According to r²SCAN+rVV10, Sc2Cl3 in C2/m has a net magnetization of 0.0 Bohr magnetons per atom. According to DFT-r2SCAN, La2O3 in Cmc21 has a net magnetization of 0.0 Bohr magnetons per atom.